First-principles data

amorphous silicon oxycarbide with 9% C and no H (modelled as Si42C10O64), one NH3 molecule, at one cell's bottleneck, in a ring of 9 Si, 2 C and 7 O atoms, centred 1.57 Å from the nearest atom of the undisturbed glass, closest contact H to O 1.70 Å by r2SCAN on r2SCAN+rVV10 geometries (remark: not checked against measurements; the glass is a bond-switching model; for the intact gas, which may also react with the glass) => barrier to permeation (highest point of the easiest path through the glass, relative to the free gas) 2.05 eV, barrier to diffusion (highest point of the easiest path through the glass, relative to the lowest site) 2.69 eV
bond-switch-generated a-SiO2 of normal density, one NH3 molecule, at one cell's bottleneck, in a ring of 7 Si and 7 O atoms, centred 2.33 Å from the nearest atom of the undisturbed glass, closest contact H to O 1.99 Å by r2SCAN+rVV10 (remark: not checked against measurements; the glass is a bond-switching model) => barrier to permeation (highest point of the easiest path through the glass, relative to the free gas) 0.48 eV, barrier to diffusion (highest point of the easiest path through the glass, relative to the lowest site) 1.32 eV, zero-point correction to the barrier to permeation 0.12 eV
hydrogenated amorphous carbon (a-C:H) with 36% H (modelled as C96H54), one Ar atom, at one cell's bottleneck, in a ring of 21 C atoms, centred 1.32 Å from the nearest atom of the undisturbed glass, closest contact Ar to H 2.17 Å by rev-vdW-DF2 on r2SCAN+rVV10 geometries (remark: not checked against measurements; the glass is a bond-switching model) => barrier to permeation (highest point of the easiest path through the glass, relative to the free gas) 1.79 eV, barrier to diffusion (highest point of the easiest path through the glass, relative to the lowest site) 2.10 eV
a-Si:H with 10 at.% H (H12Si108 model), one NH3 molecule by PBE0-D3(BJ) on r2SCAN+rVV10 geometries (remark: not checked against measurements; a learned potential made the glass; for the intact gas, which may also react with the glass; in some cells the gas only turns or shifts at the saddle, or the barrier is only a lower bound for its path, or a lower path may be missing, or the top is approximate, as no saddle converged, or what the saddle joins is unconfirmed, or another electronic state may be lower) => barrier to permeation (highest point of the easiest path through the glass, relative to the free gas, median over 5 cells) 2.54 eV
amorphous porous organosilicate (SiCOH) with a 2:3 molar ratio of methyl groups to silicon (Si27C18O45H54 structural model), one Xe atom by r2SCAN+rVV10 (remark: not checked against measurements; the glass is a bond-switching model; in some cells the gas only turns or shifts at the saddle, or one of the path's saddles is unconfirmed, so the barrier may be too low, or the top is approximate, as no saddle converged) => barrier to permeation (highest point of the easiest path through the glass, relative to the free gas, median over 5 cells) -0.07 eV, barrier to permeation with zero-point energy (highest point of the easiest path through the glass, relative to the free gas, median over 5 cells) -0.07 eV, barrier to diffusion (highest point of the easiest path through the glass, relative to the lowest site, median over 5 cells) 0.22 eV, barrier to diffusion with zero-point energy (highest point of the easiest path through the glass, relative to the lowest site, median over 5 cells) 0.22 eV
Si36O75H6 model of amorphous SiO2 with a 1:6 OH-to-Si ratio, one CH4 molecule, at one cell's bottleneck, in a ring of 12 Si and 12 O atoms, centred 2.35 Å from the nearest atom of the undisturbed glass, closest contact H to O 2.11 Å by r2SCAN+rVV10 (remark: not checked against measurements; the glass is a bond-switching model) => barrier to permeation (highest point of the easiest path through the glass, relative to the free gas) 0.62 eV, barrier to diffusion (highest point of the easiest path through the glass, relative to the lowest site) 1.00 eV, zero-point correction to the barrier to permeation 0.10 eV
a-SiCN:H (39 at.% H, Si36N22C28H54), one HCl molecule, at one cell's bottleneck, centred 0.97 Å from the nearest atom of the undisturbed glass, closest contact H to H 1.86 Å by r2SCAN on r2SCAN+rVV10 geometries (remark: not checked against measurements; the glass is a bond-switching model; for the intact gas, which may also react with the glass; the gas reacts beyond the saddle; one of the path's saddles is unconfirmed, so the barrier may be too low; the top is approximate, as no saddle converged) => barrier to permeation (highest point of the easiest path through the glass, relative to the free gas) 0.95 eV, barrier to diffusion (highest point of the easiest path through the glass, relative to the lowest site) 1.06 eV
B/P co-doped amorphous silica (3 B and 2 P per 14 Si, Si28B6P4O75 supercell), one Ar atom, at one cell's bottleneck, in a ring of 7 Si, 1 B, 3 P and 11 O atoms, centred 2.36 Å from the nearest atom of the undisturbed glass, closest contact Ar to O 2.69 Å by rev-vdW-DF2 on r2SCAN+rVV10 geometries (remark: not checked against measurements; the glass is a bond-switching model) => barrier to permeation (highest point of the easiest path through the glass, relative to the free gas) 0.81 eV, barrier to diffusion (highest point of the easiest path through the glass, relative to the lowest site) 1.00 eV
Si4O5N2 glass, one NH3 molecule, at one cell's bottleneck, in a ring of 7 Si, 3 N and 4 O atoms, centred 2.03 Å from the nearest atom of the undisturbed glass, closest contact H to O 1.94 Å by rev-vdW-DF2 on r2SCAN+rVV10 geometries (remark: not checked against measurements; a learned potential made the glass; a lower path may be missing) => barrier to permeation (highest point of the easiest path through the glass, relative to the free gas) 1.53 eV, barrier to diffusion (highest point of the easiest path through the glass, relative to the lowest site) 2.27 eV
bridged organosilica glass (SiCOH) with 25% CH2 and 75% O bridges (simulated as Si32C16O48H32), one Ne atom, at one cell's bottleneck, in a ring of 8 Si, 2 C and 6 O atoms, centred 2.15 Å from the nearest atom of the undisturbed glass, closest contact Ne to H 2.24 Å by PBE0-D3(BJ) on r2SCAN+rVV10 geometries (remark: not checked against measurements; the glass is a bond-switching model) => barrier to permeation (highest point of the easiest path through the glass, relative to the free gas) 0.43 eV, barrier to diffusion (highest point of the easiest path through the glass, relative to the lowest site) 0.50 eV
Si22C22O33H66 model of organosilicate glass (SiCOH) with a methyl-to-silicon ratio of 1, one NH3 molecule, at one cell's bottleneck, centred 1.5 Å from the nearest atom of the undisturbed glass, closest contact H to H 2.00 Å by r2SCAN on r2SCAN+rVV10 geometries (remark: not checked against measurements; the glass is a bond-switching model; one of the path's saddles is unconfirmed, so the barrier may be too low) => barrier to permeation (highest point of the easiest path through the glass, relative to the free gas) 0.47 eV, barrier to diffusion (highest point of the easiest path through the glass, relative to the lowest site) 0.65 eV
phosphorus-doped oxide (PSG) with 1 P per 8 Si (Si32P4O74 cell), one NH3 molecule, at one cell's bottleneck, in a ring of 11 Si, 1 P and 12 O atoms, centred 1.79 Å from the nearest atom of the undisturbed glass, closest contact N to Si 1.94 Å by rev-vdW-DF2 on r2SCAN+rVV10 geometries (remark: not checked against measurements; the glass is a bond-switching model) => barrier to permeation (highest point of the easiest path through the glass, relative to the free gas) 0.11 eV, barrier to diffusion (highest point of the easiest path through the glass, relative to the lowest site) 0.74 eV